Sb(01-15)/RuS2(100) by r²SCAN+rVV10 => minimum distance across the interface d_min 2.62 Å, interface dipole potential step ΔV -0.61 eV
PdSi(111)/cubic ZrO2(111) by r²SCAN+rVV10 (remark: this method failed a lab check: work of separation) => work per unit area to separate the interface into two free surfaces 1.27 J/m²
Ca5Sb3/4H-SiC(000-1) Schottky contact by r²SCAN with HSE06 band edges (remark: this method failed its lab check) => electron injection barrier 2.29 eV, hole injection barrier 0.84 eV
PtGe(001)/BiOF(001) by r²SCAN+rVV10 => minimum distance across the interface d_min 2.01 Å, interface dipole potential step ΔV 1.16 eV
Nb2AlC(0001)/BiF3(010) by r²SCAN+rVV10 (remark: this method failed a lab check: work of separation) => work per unit area to separate the interface into two free surfaces 2.56 J/m²
CuPd(110) on LaScO3(100) (orthorhombic perovskite structure) by r²SCAN+rVV10 => interfacial distance 2.02 Å
Y5Sn3/GaN(0001) Schottky contact by r²SCAN with HSE06 band edges (remark: this method failed its lab check) => electron injection barrier 0.53 eV, hole injection barrier 2.62 eV
F interstitial at the B-type NiSi2(111)/Si(111) interface, 1.95×10¹⁴ atoms/cm² by DFT-HSE06 (remark: another sort of site lies lower; an idealized interface; the same calculation in r2SCAN failed its lab check) => ΦBn 0.25 eV, barrier height for hole injection from the contact 0.90 eV